DFT results

tetragonal Ta₂Nb₅Au (I4/mmm, #139)
functional: DFT-r2SCAN
real part of the dielectric function at 633 nm: -12
imaginary part of the dielectric constant at a wavelength of 633 nm: 28

orthorhombic TaRhCu (Imm2, #44)
functional: DFT-r2SCAN
real part of the dielectric function at 633 nm: 9.5
imaginary part of the dielectric constant at a wavelength of 633 nm: 19